{"formula": "TlInGa2F8", "sg": "P-3m1", "xc": "r2SCAN meta-GGA", "enthalpy of formation [eV atom⁻¹]": -2.45}